Simulation summary

crystal; system; method; remark; result
amorphous Si3N4 with 4.3 NH2 and 4.3 NH per nm²; "reaction [C11H19O2]* + Ru(tmm)(CO)3 → [C11H19O2]Ru(tmm)(CO)2* + CO (Ru(tmm)(CO)3 = tricarbonyl(trimethylenemethane)ruthenium) at a full inhibitor layer of 2,2,6,6-tetramethyl-3,5-heptanedione (enol) (bound by Hthd + NH2* → C11H19O2* + NH3; 1.7 per nm²), 1.16 nm² cell"; ωB97M-V//r²SCAN+rVV10; "not checked against measurements; its edge-sharing tetrahedra may be unusually reactive; one patch of a glass that a learned potential made; the slab has a lower form"; "reaction energy (from the separated reactants to the adsorbed products) 1.34 eV; reaction energy (from the separated reactants to the separated products) 1.36 eV"
amorphous Al2O3 with 7.2 OH/nm²; "reaction O-[C6H15Si]* + MoCl5 → O-MoCl4* + [C6H15Si]Cl at a full inhibitor layer of butyl(dimethylamino)dimethylsilane (bound by SiMe2(nBu)(NMe2) + H* → SiC6H15* + C2H7N; 2.7 per nm²), lateral cell area: 1.11 nm²"; optB88-vdW//r²SCAN+rVV10; "not checked against measurements; one patch of a glass that a learned potential made; the slab has a lower form"; reaction energy (from the separated reactants to the adsorbed products) -0.20 eV
reaction of adsorbed Al(CH3)2 with adsorbed TiBr4 to give adsorbed Al(CH3)2Br and adsorbed TiBr3 on Al-terminated γ-TiAl(110); -; RPBE//rev-vdW-DF2; "this method puts whole depositions too far uphill; may include the slab's own magnetism"; reaction energy (each species adsorbed separately) -0.15 eV
reaction CH3C(O)CHCHCHC* + O* → CH2C(O)CHCHCHC* + OH* on the Rh(211) surface; -; RPBE//rev-vdW-DF2; not checked against measurements; reaction energy (each species adsorbed separately) 0.21 eV
AlH(CH3)2I + TaI4 → Al(CH3)2I + TaHI4 reaction with all species adsorbed on Al-terminated Al3Ta(110); -; r²SCAN+rVV10//rev-vdW-DF2; this method puts whole depositions too far uphill; reaction energy (each species adsorbed separately) -0.31 eV
bare Mo(110); "reaction Mo(PhEt)2 → C16H19Mo* + H* (by C-H scission; Mo(PhEt)2 = bis(ethylbenzene)molybdenum) at a full inhibitor layer of (dimethylamino)trimethylsilane (bound by SiMe3(NMe2) → SiC5H14N* + ½ H2; 2.0 per nm²), 1.54 nm² cell"; r²SCAN+rVV10; "not checked against measurements; a structure isn't fully relaxed"; reaction energy (from the separated reactants to the adsorbed products) -0.78 eV
AlHI* → AlH* + I* on the Al-terminated Al3Ti(110) surface; -; optB88-vdW//rev-vdW-DF2; this method puts whole depositions too far uphill; reaction energy (each species adsorbed separately) 0.17 eV
reaction CH3C(CH)C(CH2)CH3* + O* → CH3C(C)C(CH2)CH3* + OH* on the Ru(0001) surface; -; r²SCAN+rVV10//rev-vdW-DF2; not checked against measurements; reaction energy (each species adsorbed separately) 0.44 eV
amorphous HfO2 with 6.7 OH/nm²; reaction OH* + HexSH → C6H13S* + H2O (HexSH = hexanethiol), lateral cell area: 1.19 nm²; HSE06-D3(BJ)//r²SCAN+rVV10; "not checked against measurements; one patch of a glass that a learned potential made"; "reaction energy (from the separated reactants to the adsorbed products) -1.42 eV; reaction energy (from the separated reactants to the separated products) -0.67 eV; desorption energy of the gaseous product 0.75 eV"
SiCl2N(C(CH3)(NCH(CH3)2))(CH(CH3)2)* decomposition to SiCl2* and iPr-amd* on CoSi2(110) with Co/Si termination; iPr-amd: N,N'-diisopropylacetamidinate; rev-vdW-DF2; not checked against measurements; reaction energy (each species adsorbed separately) -0.36 eV
amorphous SiO2 with 4.1 OH/nm²; reaction FC6H4NH2 → C6H5FN* + H* (by N-H scission, opening one of the surface's Si-O bonds), lateral cell area: 1.45 nm²; r²SCAN+rVV10; "not checked against measurements; one patch of a glass that a learned potential made; the slab has a lower form"; reaction energy (from the separated reactants to the adsorbed products, with the surface annealed) -0.48 eV
the reaction Al(N(CH3)2)(acac)* → Al(acac)* + N(CH3)2* on Al-terminated RuAl(100); acac: acetylacetonate; optB88-vdW//rev-vdW-DF2; this method puts whole depositions too far uphill; reaction energy (each species adsorbed separately) 0.87 eV